DFT results

tetragonal Be2SeS (I-42d) (at 300 K) was studied in DFT (r2SCAN), where its cubic-to-harmonic force ratio in percent at classical thermal displacements equals 15, its % of heat-carrying phonon scattering from 4ph processes equals 3 and its Wigner coherence term as a percentage of total κL equals 0.00.